Computed values

Formula & Symmetry & Case & Functional & Remark & Result \\
\hline
Ba$_2$SeH$_2$ & P$\bar{3}$m1, trigonal & - & HSE06 & - & theoretical E$_{gap}$ 2.90 eV \\
V6RhNi & Pm-3 & - & PET-OMat-S (machine-learned potential) & - & G$_{VRH}$ 90.14 GPa; Young's modulus E in the Hill approximation 234.3 GPa; stiffness matrix element C11 365.0 GPa; stiffness matrix element C12 110.2 GPa; stiffness matrix element C44 71.29 GPa; Poisson's ratio (Hill) 0.300 \\
Al & - & (001) film, thickness of about 12 Å, with substitution of the outermost Al by Nb & r2SCAN & - & vacuum work function 5.02 eV \\
ordered Cd$_{0.5}$Hg$_{0.5}$S$_{0.5}$Te$_{0.5}$ & Pm, monoclinic & neutral Cd vacancy (V$_{Cd}$) (next to 2 S and 2 Te), supercell size: 24 atoms & PBEsol & - & theoretical HOMO-LUMO gap 0.000 eV \\
Hg$_2$ZnSTe$_2$ & Cm, monoclinic & Cl substitutional on Te (Cl$_{Te}$) (site 2 of 4), 1/12 substitution & r2SCAN & - & lattice constant a 14.69 Å; b lattice parameter 4.366 Å; lattice constant c 12.43 Å; average distance from the impurity site to the 4 nearest atoms 2.979 Å; relative change in volume per atom -0.071 % \\
TaNb$_3$VN$_5$ & P3m1, trigonal & neutral Nb vacancy (Vac$_{Nb}$) (site 1 of 3), 40-atom supercell, elemental reference states & PBEsol & - & ΔE$_f$ 3.93 eV \\
cubic KTaO$_3$ & - & As substitutional on Ta (As$_{Ta}$), 25% As substitution & r2SCAN & doubtful: two programs disagree under PBEsol & median optical transition energy 7.299 eV \\
ordered Ga$_{0.25}$Al$_{0.75}$P$_{0.25}$As$_{0.75}$ & P3m1, trigonal & - & r2SCAN & - & lattice constant a 3.968 Å; lattice constant c 13.05 Å \\
Ti$_4$Ir$_3$ & P$\bar{1}$, triclinic & neutral Ti vacancy (V$_{Ti}$) (site 5 of 5), 28-atom cell, Ti-rich growth conditions & r2SCAN & - & ΔE$_f$ 2.59 eV \\
AuAg$_5$(110) slab & P4/mmm, tetragonal & 8.1 Å thin film & r2SCAN+D3(BJ)+SOC & - & vacuum work function 4.27 eV \\
TaVGe(010) slab & Pnma, orthorhombic & 5.1 Å thin film & MACE-MPA-0 (machine-learned potential) & - & surface energy γ 2.23 J m⁻² \\
Au$_6$In$_5$Bi & R32, rhombohedral & - & r2SCAN+SOC & doubtful & energy relative to the composition-weighted average of AuBi and AuIn in their P63/mmc forms -3.550 meV per atom \\
ordered HfSnS$_{2.5}$Se$_{1.5}$ & Pm, monoclinic & As substitutional on S (As$_{S}$) (site 2 of 5), 1/10 substitution & HSE06+D3(BJ) & - & theoretical width of the largest electronic gap close to E$_F$ 0.641 eV; theoretical HOMO-LUMO gap 0.000 eV \\
TeSe$_2$ & R$\bar{3}$m, rhombohedral & sheet, 3 ML & HSE06+D3 & - & cleavage energy E$_{cl}$ 0.23 J m⁻² \\
Ca$_2$PbBr$_6$ & - & sheet & r2SCAN & - & electron affinity χ 3.27 eV \\
HgTeSe2 & - & As substituting for Se in a sheet, 1 in 24 & r2SCAN & - & theoretical width of the largest electronic gap close to E$_F$ 1.550 eV; theoretical HOMO-LUMO gap 0.233 eV \\